Computed values

* NaAuC2 [P4/mmm, tetragonal]: r2SCAN incompressibility 52 GPa
* K2RuBr6 [C2/m, monoclinic]: r2SCAN+rVV10 largest local spin moment inside an integration sphere 1.39 μB
* HfZr4Ge4 [P4_12_12, tetragonal]: r2SCAN average volume of hafnium atoms by Bader partitioning 15.5 Å3, average volume of zirconium atoms by Bader partitioning 15.8 Å3, average volume of germanium atoms by Bader partitioning 23.4 Å3
* Bi(SO4)F [Pnma, orthorhombic]: r2SCAN shifted to the HSE06 gap index of refraction along a at a wavelength of 589 nm 1.82, refractive index along the b axis at 589 nm 1.83, index of refraction along c at a wavelength of 589 nm 1.82